Calculated properties

crystal & symmetry & system & theory & peak thermoelectric power factor per relaxation time at room temperature [×10¹⁰ W/(m K² s)] & peak thermoelectric power factor per relaxation time at 600 K [×10¹⁰ W/(m K² s)] & peak thermoelectric power factor per relaxation time at 900 K [×10¹⁰ W/(m K² s)] \\
\hline
BaSeF6 & R-3m & p-type carriers & HSE06 with spin–orbit coupling & 16 & 31 & 36 \\